Simulation summary

4H-SiC, pair made of antisite carbon on the silicon sublattice and a substitutional phosphorus impurity at the silicon site (C_Si–P_Si), polytype 4H, defect charge +1, local symmetry C1 by r²SCAN → mean C–C distance (defect C to 4 neighbours) 1.684 Å, average distance between the defect P atom and 4 neighboring C atoms 1.837 Å, total magnetic moment (spin contribution) 0 μB